Calculated properties

adsorbed SiH$_{2}$I$_{2}$ on the Ni-terminated (100) surface of δ-Ni$_{2}$Si (axis convention b < a < c) / RPBE//rev-vdW-DF2 (remark: the same calculation in rev-vdW-DF2 missed its lab check on binding energies; an adsorbate has partly split; some starts fell apart, so it may be short-lived) / harmonic ΔG$_{ads}$ at 200 °C, 10 Pa: 0.00 eV / harmonic ΔG$_{ads}$ at 300 °C, 10 Pa: 0.27 eV / harmonic ΔG$_{ads}$ at 400 °C, 10 Pa: 0.55 eV